Simulation summary

Q: What does LDA give for tetragonal ZrO₂ (P42/nmc) whose cation sites are 6.25% Gd and 6.25% Sc and whose O sites are 3.12% vacant for charge compensation (zero pressure, one Zr₂₈Gd₂Sc₂O₆₂ SQS) (remark: not checked against measurements)?
A: The minimum pseudocubic lattice parameter is 5.053 angstrom, the intermediate pseudocubic lattice constant is 5.062 angstrom and the maximum pseudocubic lattice parameter is 5.080 angstrom.

Task: estimate the r2SCAN+rVV10 result for the tetragonal polymorph of ZrO₂ (P42/nmc) with 6.25% of its cation sites taken by Sc and 3.12% by Mo (zero pressure, one Zr₂₉Sc₂MoO₆₄ SQS) (remark: not checked against measurements).
Answer: minimum pseudocubic lattice parameter 5.080 angstrom, intermediate pseudocubic lattice constant 5.081 angstrom and maximum pseudocubic lattice parameter 5.192 angstrom

Task: estimate the r2SCAN+rVV10 result for Ca-doped monoclinic Hf₀.₅Zr₀.₅O₂ (P21/c) with Ca on 3.12% of cation sites and charge-compensating vacancies on 1.56% of O sites (coherent with the (001) plane of the polar phase at -1% biaxial strain, in its own most stable orientation, one SQS supercell (Zr₁₆Hf₁₅CaO₆₃)) (remark: not checked against measurements).
Answer: minimum pseudocubic lattice parameter 4.994 angstrom, intermediate pseudocubic lattice constant 5.200 angstrom and maximum pseudocubic lattice parameter 5.320 angstrom

Q: What does r2SCAN+rVV10 give for Mg-doped antipolar orthorhombic Pbca Hf₀.₅Zr₀.₅O₂ with 3.12% Mg on the cation sites and 1.56% charge-compensating O vacancies on the O sites (coherent with the (111) plane of the polar phase at +3% biaxial strain, in its own most stable orientation, one SQS supercell (Zr₁₆Hf₁₅MgO₆₃)) (remark: not checked against measurements)?
A: The minimum pseudocubic lattice parameter is 5.093 angstrom, the intermediate pseudocubic lattice constant is 5.129 angstrom and the maximum pseudocubic lattice parameter is 5.310 angstrom.

Task: estimate the HSE result for monoclinic P21/c ZrO₂ co-doped with La (6.25%) and W (3.12%) on the cation sublattice (zero pressure, one Zr₂₉La₂WO₆₄ SQS) (remark: not checked against measurements).
Answer: minimum pseudocubic lattice parameter 5.191 angstrom, intermediate pseudocubic lattice constant 5.199 angstrom and maximum pseudocubic lattice parameter 5.396 angstrom

Q: What does LDA give for polar o-HfO₂ with 6.25% of the cations replaced by Al and 1.56% of the O sites left vacant as compensation (coherent with the (111) plane of the polar phase at +3% biaxial strain, in its own most stable orientation, one SQS supercell (Hf₃₀Al₂O₆₃)) (remark: not checked against measurements; the best-oriented polar phase is strongly distorted)?
A: The minimum pseudocubic lattice parameter is 5.022 angstrom, the intermediate pseudocubic lattice constant is 5.063 angstrom and the maximum pseudocubic lattice parameter is 5.165 angstrom.

Task: estimate the r²SCAN result for polar o-ZrO₂ with 6.25% of the cations replaced by Gd and 1.56% of the O sites left vacant as compensation (coherent with the (001) plane of the polar phase at -1% biaxial strain, in its own most stable orientation, one SQS supercell (Zr₃₀Gd₂O₆₃)) (remark: not checked against measurements).
Answer: minimum pseudocubic lattice parameter 5.048 angstrom, intermediate pseudocubic lattice constant 5.172 angstrom and maximum pseudocubic lattice parameter 5.239 angstrom

Task: estimate the r²SCAN result for m-ZrO₂ (space group P21/c) with substitutional Al at 3.12% and Ga at 3.12% of cation sites plus charge-compensating vacancies at 1.56% of O sites (zero pressure, one Zr₃₀AlGaO₆₃ SQS) (remark: not checked against measurements).
Answer: minimum pseudocubic lattice parameter 5.152 angstrom, intermediate pseudocubic lattice constant 5.179 angstrom and maximum pseudocubic lattice parameter 5.341 angstrom

Task: estimate the GGA-PBEsol result for Hf₀.₅Zr₀.₅O₂ in the tetragonal P42/nmc structure with Ca replacing 6.25% of the cations, charge-balanced by vacancies on 3.12% of the O sites (coherent with the (001) plane of the polar phase at +2% biaxial strain, in its own most stable orientation, one SQS supercell (Hf₁₅Zr₁₅Ca₂O₆₂)) (remark: not checked against measurements; the tetragonal cell is distorted, and is tetragonal only on average).
Answer: minimum pseudocubic lattice parameter 5.033 angstrom, intermediate pseudocubic lattice constant 5.140 angstrom and maximum pseudocubic lattice parameter 5.354 angstrom

Task: estimate the r²SCAN result for monoclinic (P21/c) ZrO2 with Mg on 3.12% of the cation sites and compensating vacancies on 1.56% of the O sites (clamped to the polar phase's (111) plane at +2% biaxial strain, in its own lowest orientation, one quasi-random Zr31MgO63 cell) (remark: not checked against measurements).
Answer: minimum pseudocubic lattice parameter 4.990 angstrom, intermediate pseudocubic lattice constant 5.156 angstrom and maximum pseudocubic lattice parameter 5.340 angstrom

Task: estimate the LDA result for tetragonal (P42/nmc) Hf0.5Zr0.5O2 with La on 3.12% of the cation sites, Y on 3.12% of the cation sites and compensating vacancies on 1.56% of the O sites (stress-free, one quasi-random Hf15Zr15LaYO63 cell) (remark: not checked against measurements).
Answer: minimum pseudocubic lattice parameter 5.044 angstrom, intermediate pseudocubic lattice constant 5.049 angstrom and maximum pseudocubic lattice parameter 5.115 angstrom

Task: estimate the GGA-PBEsol result for Mg-doped monoclinic HfO₂ (P21/c) with Mg on 3.12% of cation sites and charge-compensating vacancies on 1.56% of O sites (coherent with the (111) plane of the polar phase at +2% biaxial strain, in its own most stable orientation, one SQS supercell (Hf₃₁MgO₆₃)) (remark: not checked against measurements).
Answer: minimum pseudocubic lattice parameter 4.934 angstrom, intermediate pseudocubic lattice constant 5.092 angstrom and maximum pseudocubic lattice parameter 5.299 angstrom

Task: estimate the LDA result for monoclinic (P21/c) HfO2 with Sn on 18.8% of the cation sites (stress-free, one quasi-random Hf26Sn6O64 cell) (remark: not checked against measurements).
Answer: minimum pseudocubic lattice parameter 5.057 angstrom, intermediate pseudocubic lattice constant 5.124 angstrom and maximum pseudocubic lattice parameter 5.241 angstrom

Q: What does HSE give for Hf₀.₅Zr₀.₅O₂ in the tetragonal P42/nmc structure with Zn replacing 6.25% of the cations, charge-balanced by vacancies on 3.12% of the O sites (zero pressure, one Hf₁₅Zr₁₅Zn₂O₆₂ SQS) (remark: not checked against measurements)?
A: The minimum pseudocubic lattice parameter is 5.070 angstrom, the intermediate pseudocubic lattice constant is 5.077 angstrom and the maximum pseudocubic lattice parameter is 5.167 angstrom.

Task: estimate the LDA result for Y-doped monoclinic ZrO₂ (P21/c) with Y on 6.25% of cation sites and charge-compensating vacancies on 1.56% of O sites (coherent with the (001) plane of the polar phase at -3% biaxial strain, in its own most stable orientation, one SQS supercell (Zr₃₀Y₂O₆₃)) (remark: not checked against measurements).
Answer: minimum pseudocubic lattice parameter 4.881 angstrom, intermediate pseudocubic lattice constant 5.064 angstrom and maximum pseudocubic lattice parameter 5.424 angstrom

Q: What does r2SCAN+rVV10 give for antipolar orthorhombic (Pbca) HfO2 with Gd on 12.5% of the cation sites, Ge on 6.25% of the cation sites and compensating vacancies on 3.12% of the O sites (stress-free, one quasi-random Hf26Gd4Ge2O62 cell) (remark: not checked against measurements; a more distorted form of the stress-free antipolar phase is lower)?
A: The minimum pseudocubic lattice parameter is 5.035 angstrom, the intermediate pseudocubic lattice constant is 5.104 angstrom and the maximum pseudocubic lattice parameter is 5.234 angstrom.

Task: estimate the LDA result for antipolar orthorhombic (Pbca) Hf0.5Zr0.5O2 with Cd on 6.25% of the cation sites and compensating vacancies on 3.12% of the O sites (stress-free, one quasi-random Hf15Zr15Cd2O62 cell) (remark: not checked against measurements).
Answer: minimum pseudocubic lattice parameter 4.961 angstrom, intermediate pseudocubic lattice constant 5.051 angstrom and maximum pseudocubic lattice parameter 5.203 angstrom

Q: What does GGA-PBEsol give for non-polar orthorhombic (Pbcn) HfO2 with Co on 6.25% of the cation sites and compensating vacancies on 3.12% of the O sites (stress-free, one quasi-random Hf30Co2O62 cell) (remark: not checked against measurements)?
A: The minimum pseudocubic lattice parameter is 4.898 angstrom, the intermediate pseudocubic lattice constant is 5.201 angstrom and the maximum pseudocubic lattice parameter is 5.703 angstrom.

Q: What does GGA-PBEsol give for tetragonal (P42/nmc) ZrO2 with Y on 6.25% of the cation sites and Ta on 6.25% of the cation sites (stress-free, one quasi-random Zr28Y2Ta2O64 cell) (remark: not checked against measurements)?
A: The minimum pseudocubic lattice parameter is 5.076 angstrom, the intermediate pseudocubic lattice constant is 5.089 angstrom and the maximum pseudocubic lattice parameter is 5.182 angstrom.

Task: estimate the r2SCAN+rVV10 result for m-HfO₂ (P21/c) (in-plane cell vectors of the polar phase's (001) plane scaled by +3% biaxial strain, own orientation of lowest energy) (remark: not checked against measurements).
Answer: minimum pseudocubic lattice parameter 5.074 angstrom, intermediate pseudocubic lattice constant 5.169 angstrom and maximum pseudocubic lattice parameter 5.388 angstrom

Q: What does LDA give for Y-doped antipolar orthorhombic Pbca Hf₀.₅Zr₀.₅O₂ with 12.5% Y on the cation sites and 3.12% charge-compensating O vacancies on the O sites (zero pressure, one Hf₁₄Zr₁₄Y₄O₆₂ SQS)?
A: The minimum pseudocubic lattice parameter is 5.029 angstrom, the intermediate pseudocubic lattice constant is 5.078 angstrom and the maximum pseudocubic lattice parameter is 5.183 angstrom.

Task: estimate the LDA result for La-doped antipolar orthorhombic Pbca Hf₀.₅Zr₀.₅O₂ with 6.25% La on the cation sites and 1.56% charge-compensating O vacancies on the O sites (coherent with the (111) plane of the polar phase at 0% biaxial strain, in its own most stable orientation, one SQS supercell (Hf₁₅Zr₁₅La₂O₆₃)) (remark: not checked against measurements).
Answer: minimum pseudocubic lattice parameter 4.999 angstrom, intermediate pseudocubic lattice constant 5.054 angstrom and maximum pseudocubic lattice parameter 5.220 angstrom

Q: What does GGA-PBEsol give for m-ZrO₂ (P21/c) (in-plane cell vectors of the polar phase's (111) plane scaled by +1% biaxial strain, own orientation of lowest energy) (remark: not checked against measurements)?
A: The minimum pseudocubic lattice parameter is 4.936 angstrom, the intermediate pseudocubic lattice constant is 5.089 angstrom and the maximum pseudocubic lattice parameter is 5.312 angstrom.

Q: What does HSE give for Tb-doped monoclinic Hf₀.₅Zr₀.₅O₂ (P21/c) with Tb on 12.5% of cation sites and charge-compensating vacancies on 3.12% of O sites (zero pressure, one Hf₁₄Zr₁₄Tb₄O₆₂ SQS) (remark: not checked against measurements)?
A: The minimum pseudocubic lattice parameter is 5.187 angstrom, the intermediate pseudocubic lattice constant is 5.219 angstrom and the maximum pseudocubic lattice parameter is 5.340 angstrom.